First-principles data

r2SCAN+rVV10 predicts that rhombohedral Rb₂Na₂BaP₂ [R3̄m] has a mass density of 3.27 g/cm3, a signed distance to the hull of all other phases (positive above) of 35 meV/atom and an E_coh of 2.49 eV/atom. r2SCAN+rVV10 gives RbNa2Nb3O9 [Pmc21] a mass density of 4.86 g/cm3, a signed distance to the hull of all other phases (positive above) of 18 meV/atom and an E_coh of 6.03 eV/atom. r²SCAN predicts that rhombohedral Ba₂Rh₃Ir [R3̄m] has a mass density of 10.58 g/cm3, a signed distance to the hull of all other phases (positive above) of 64 meV/atom, an E_coh of 4.74 eV/atom and an electronic density of states at the Fermi level N(EF) of 0.82 per eV per atom. r2SCAN+rVV10 predicts that tetragonal TiNbCu₂Ga₄ [I4/mmm] has a mass density of 7.92 g/cm3, a signed distance to the hull of all other phases (positive above) of 6 meV/atom, an E_coh of 4.38 eV/atom and an electronic density of states at the Fermi level N(EF) of 0.32 per eV per atom. r2SCAN+rVV10 predicts that tetragonal In₂TeSe₂ [I4₁md] has a mass density of 5.04 g/cm3, a signed distance to the hull of all other phases (positive above) of 7 meV/atom and an E_coh of 3.22 eV/atom. r²SCAN predicts that hexagonal AgVS₂ [P6̄m2] has a mass density of 5.30 g/cm3 and an E_coh of 4.18 eV/atom. r²SCAN predicts that hexagonal RbZnP [P6₃/mmc] has a mass density of 3.85 g/cm3, a signed distance to the hull of all other phases (positive above) of -91 meV/atom and an E_coh of 2.42 eV/atom. r2SCAN+rVV10 predicts that cubic Cs₂LuAuI₆ [Fm3̄m] has a mass density of 5.58 g/cm3, a signed distance to the hull of all other phases (positive above) of 105 meV/atom and an E_coh of 3.15 eV/atom. r²SCAN gives SrAuSb [P63/mmc] a mass density of 7.96 g/cm3, a signed distance to the hull of all other phases (positive above) of -132 meV/atom, an E_coh of 3.61 eV/atom and an electronic density of states at the Fermi level N(EF) of 0.03 per eV per atom. r2SCAN+rVV10 gives chalcopyrite lithium gallium telluride a mass density of 4.67 g/cm3, a signed distance to the hull of all other phases (positive above) of -20 meV/atom and an E_coh of 3.13 eV/atom. r²SCAN gives hexagonal LiZnP (lithium zinc phosphide) [P6₃mc] a mass density of 3.82 g/cm3, a signed distance to the hull of all other phases (positive above) of 42 meV/atom and an E_coh of 2.76 eV/atom. r2SCAN+rVV10 predicts that tetragonal Rb₄PdS [I4₁/amd] has a mass density of 3.32 g/cm3, a signed distance to the hull of all other phases (positive above) of 80 meV/atom and an E_coh of 2.34 eV/atom. r2SCAN+rVV10 predicts that KZn2Sb2 [I4/mmm] has a mass density of 5.08 g/cm3, an E_coh of 2.29 eV/atom and an electronic density of states at the Fermi level N(EF) of 0.20 per eV per atom. r²SCAN gives orthorhombic ZrNiPt₂ [Cmcm] a mass density of 14.71 g/cm3, a signed distance to the hull of all other phases (positive above) of 11 meV/atom, an E_coh of 6.35 eV/atom and an electronic density of states at the Fermi level N(EF) of 0.25 per eV per atom. r2SCAN+rVV10 gives antifluorite potassium hexachloropalladate(IV) a mass density of 2.97 g/cm3, a signed distance to the hull of all other phases (positive above) of -128 meV/atom and an E_coh of 3.04 eV/atom. In experiments on CaTiO3 (Pnma), the density is 4.1 g/cm³ (orthorhombic phase II, 298 K). r²SCAN predicts that orthorhombic CaTiO3 [Pnma] has a mass density of 4.05 g/cm3, a signed distance to the hull of all other phases (positive above) of -32 meV/atom and an E_coh of 6.51 eV/atom. r²SCAN predicts that rhombohedral Pd₃CdPbS₂ [R3̄m] has a mass density of 8.41 g/cm3, an E_coh of 3.63 eV/atom and an electronic density of states at the Fermi level N(EF) of 0.242 per eV per atom. r²SCAN predicts that monoclinic RbZnSb₂ [P2₁/c] has a mass density of 4.67 g/cm3, a signed distance to the hull of all other phases (positive above) of 66 meV/atom and an E_coh of 2.15 eV/atom. PBEsol predicts that Zr6MoBi2 [P-62m] has a mass density of 8.86 g/cm3 and an electronic density of states at the Fermi level N(EF) of 0.61 per eV per atom. PBE predicts that orthorhombic SrMgCd₂ [Cmcm] has a mass density of 4.96 g/cm3, a signed distance to the hull of all other phases (positive above) of 41 meV/atom, an E_coh of 1.37 eV/atom and an electronic density of states at the Fermi level N(EF) of 0.57 per eV per atom. r2SCAN+rVV10 gives tetragonal Cs₂SrCl₄ [I4̄2d] a mass density of 3.62 g/cm3, a signed distance to the hull of all other phases (positive above) of 68 meV/atom and an E_coh of 3.79 eV/atom. r2SCAN+rVV10 predicts that tetragonal KCdAs [P4/nmm] has a mass density of 4.65 g/cm3, a signed distance to the hull of all other phases (positive above) of -116 meV/atom and an E_coh of 2.33 eV/atom. r2SCAN+rVV10 predicts that PtIrTe3 [R-3m] has a mass density of 10.77 g/cm3, a signed distance to the hull of all other phases (positive above) of 50 meV/atom, an E_coh of 4.57 eV/atom and an electronic density of states at the Fermi level N(EF) of 0.53 per eV per atom. In the lab, PtSe2 (P-3m1) shows a density of 9.53 g/cm³. r2SCAN+D4 gives 1T-platinum diselenide [P3̄m1] a mass density of 9.06 g/cm3, a signed distance to the hull of all other phases (positive above) of -108 meV/atom and an electronic density of states at the Fermi level N(EF) of 0.03 per eV per atom.